Computed values

According to r²SCAN, the AuTa14S2(10-11) surface [R-3, No. 148] (half a layer of Ta termination above Au and, on the other side, half a layer of Ta termination above Ta and Ta) has a mean surface energy of 2.48 J/m² and a mean tensile surface stress averaged over directions of 2.9 N/m.

According to HSE06, the ZrAg2CaF8(112) surface [I-4, No. 82] (F termination above F and F, from the bulk band edges) has an electron affinity of 3.18 eV.